TiRuCl6 in P31m was studied in r²SCAN+U+rVV10 shifted to the HSE06 gap, where its refractive index at long wavelengths equals 2.21, its electronic permittivity equals 4.90, its refractive index at 589 nm equals 2.47, its birefringence at long wavelengths equals 0.513, its birefringence at 589 nm equals 0.849 and its onset of direct absorption at 1 per μm equals 2.35 eV.
LiAgMgF4 in Imma was studied in r²SCAN shifted to the HSE06 gap, where its refractive index at long wavelengths equals 1.49, its electronic permittivity equals 2.21, its refractive index at 589 nm equals 1.50, its birefringence at long wavelengths equals 0.021, its birefringence at 589 nm equals 0.023 and its Abbe number equals 59.
Ba4LaRu3O12 in C2/m was studied in r²SCAN shifted to the HSE06 gap, where its refractive index at long wavelengths equals 2.47, its electronic permittivity equals 6.10, its refractive index at 589 nm equals 2.78, its birefringence at long wavelengths equals 0.571, its birefringence at 589 nm equals 1.120 and its onset of direct absorption at 1 per μm equals 1.65 eV.
Within r²SCAN shifted to the HSE06 gap, ordered Cd0.25Zn0.75Al2S4 in R3m is found to have a refractive index at long wavelengths of 2.39, an electronic permittivity of 5.73, a refractive index at 589 nm of 2.48, a birefringence at long wavelengths of 0.000, a birefringence at 589 nm of 0.000 and a Abbe number of 22.
Sn3VBr8 in R-3m was studied in r²SCAN+U+rVV10 shifted to the HSE06 gap, where its refractive index at long wavelengths equals 2.22, its electronic permittivity equals 4.95, its refractive index at 589 nm equals 2.35, its birefringence at long wavelengths equals 0.103, its birefringence at 589 nm equals 0.115 and its onset of direct absorption at 1 per μm equals 3.08 eV.
Within r²SCAN+U+rVV10 shifted to the HSE06 gap, SrPbMnCl6 in P-31c is found to have a refractive index at long wavelengths of 1.85, an electronic permittivity of 3.42, a refractive index at 589 nm of 1.89, a birefringence at long wavelengths of 0.032, a birefringence at 589 nm of 0.033 and a Abbe number of 27.
Within r²SCAN+rVV10 shifted to the HSE06 gap, C12H11NO2S in P-1 is found to have a refractive index at long wavelengths of 1.87, an electronic permittivity of 3.50, a refractive index at 589 nm of 1.98, a birefringence at long wavelengths of 0.648, a birefringence at 589 nm of 0.807 and a Abbe number of 8.8.
SnAs4Se7 in P-3m1 was studied in r²SCAN+rVV10 shifted to the HSE06 gap, where its refractive index at long wavelengths equals 5.61, its electronic permittivity equals 31.5, its refractive index at 589 nm equals 6.47, its birefringence at long wavelengths equals 0.450, its birefringence at 589 nm equals 1.859 and its onset of direct absorption at 1 per μm equals 0.72 eV.
Na2MgRhF8 in Cmmm was studied in r²SCAN shifted to the HSE06 gap, where its refractive index at long wavelengths equals 1.53, its electronic permittivity equals 2.36, its refractive index at 589 nm equals 1.57, its birefringence at long wavelengths equals 0.069, its birefringence at 589 nm equals 0.080 and its onset of direct absorption at 1 per μm equals 2.72 eV.
Within r²SCAN+U shifted to the HSE06 gap, BaNi2V2O8 in R-3 is found to have a refractive index at long wavelengths of 2.09, an electronic permittivity of 4.37, a refractive index at 589 nm of 2.15, a birefringence at long wavelengths of 0.019, a birefringence at 589 nm of 0.014 and a Abbe number of 23.
FrLiZnPo2 in I-4m2 was studied in r²SCAN shifted to the HSE06 gap + SOC, where its refractive index at long wavelengths equals 2.84, its electronic permittivity equals 8.08, its refractive index at 589 nm equals 3.02, its birefringence at long wavelengths equals 0.119, its birefringence at 589 nm equals 0.304 and its onset of direct absorption at 1 per μm equals 0.72 eV.
Tl5PuTe4 in C2/m was studied in r²SCAN+rVV10 shifted to the HSE06 gap, where its refractive index at long wavelengths equals 3.65, its electronic permittivity equals 13.3, its refractive index at 589 nm equals 4.43, its birefringence at long wavelengths equals 0.317, its birefringence at 589 nm equals 0.181 and its onset of direct absorption at 1 per μm equals 1.00 eV.
Ba2SrPoO6 in R-3 was studied in r²SCAN shifted to the HSE06 gap, where its refractive index at long wavelengths equals 1.95, its electronic permittivity equals 3.80, its refractive index at 589 nm equals 2.00, its birefringence at long wavelengths equals 0.020, its birefringence at 589 nm equals 0.021 and its Abbe number equals 26.
Within r²SCAN+rVV10 shifted to the HSE06 gap, RbPaOBr4 in C2/m is found to have a refractive index at long wavelengths of 1.88, an electronic permittivity of 3.53, a refractive index at 589 nm of 1.93, a birefringence at long wavelengths of 0.127, a birefringence at 589 nm of 0.154 and a Abbe number of 22.
Within r²SCAN shifted to the HSE06 gap, Ba3CuNb2O9 in C2/m is found to have a refractive index at long wavelengths of 2.06, an electronic permittivity of 4.26, a refractive index at 589 nm of 2.11, a birefringence at long wavelengths of 0.037, a birefringence at 589 nm of 0.041 and a Abbe number of 33.
CsMg(NH)(NH2) in Pnma was studied in r²SCAN shifted to the HSE06 gap, where its refractive index at long wavelengths equals 1.76, its electronic permittivity equals 3.09, its refractive index at 589 nm equals 1.80, its birefringence at long wavelengths equals 0.045, its birefringence at 589 nm equals 0.063 and its Abbe number equals 22.
Within r²SCAN shifted to the HSE06 gap, NaAc(CO3)2 in Pmc21 is found to have a refractive index at long wavelengths of 1.66, an electronic permittivity of 2.76, a refractive index at 589 nm of 1.68, a birefringence at long wavelengths of 0.125, a birefringence at 589 nm of 0.132 and a Abbe number of 65.
Within r²SCAN+rVV10 shifted to the HSE06 gap, Rb2Hg2Te2Se in C2/m is found to have a refractive index at long wavelengths of 2.75, an electronic permittivity of 7.55, a refractive index at 589 nm of 3.06, a birefringence at long wavelengths of 0.481, a birefringence at 589 nm of 0.624 and an onset of direct absorption at 1 per μm of 1.37 eV.
Pr2Ru2O7 in Fd-3m was studied in r²SCAN shifted to the HSE06 gap (remark: 4f levels left out), where its refractive index at long wavelengths equals 2.65, its electronic permittivity equals 7.00, its refractive index at 589 nm equals 3.16, its onset of direct absorption at 1 per μm equals 1.72 eV, its theoretical onset above band gap equals 0.17 eV and its onset of direct absorption at 10 per μm equals 1.99 eV.
Within r²SCAN shifted to the HSE06 gap, Cs2PdPoO6 in P-3m1 is found to have a refractive index at long wavelengths of 2.03, an electronic permittivity of 4.12, a refractive index at 589 nm of 2.12, a birefringence at long wavelengths of 0.399, a birefringence at 589 nm of 0.475 and a Abbe number of 14.
Within r²SCAN+U shifted to the HSE06 gap, Na2CdCoO4 in I-4 is found to have a refractive index at long wavelengths of 2.12, an electronic permittivity of 4.50, a refractive index at 589 nm of 2.34, a birefringence at long wavelengths of 0.367, a birefringence at 589 nm of 0.468 and an onset of direct absorption at 1 per μm of 2.59 eV.
Within r²SCAN+U shifted to the HSE06 gap, LiTlUBr6 in P-31c is found to have a refractive index at long wavelengths of 1.86, an electronic permittivity of 3.46, a refractive index at 589 nm of 1.92, a birefringence at long wavelengths of 0.002, a birefringence at 589 nm of 0.002 and a Abbe number of 19.
Within r²SCAN+rVV10 shifted to the HSE06 gap, Al2Si4O10(O2) in P-1 is found to have a refractive index at long wavelengths of 1.53, an electronic permittivity of 2.35, a refractive index at 589 nm of 1.54, a birefringence at long wavelengths of 0.049, a birefringence at 589 nm of 0.051 and a Abbe number of 95.
Within r²SCAN+rVV10 shifted to the HSE06 gap, RaPbI4 in C2/m is found to have a refractive index at long wavelengths of 2.12, an electronic permittivity of 4.49, a refractive index at 589 nm of 2.23, a birefringence at long wavelengths of 0.076, a birefringence at 589 nm of 0.095 and a Abbe number of 13.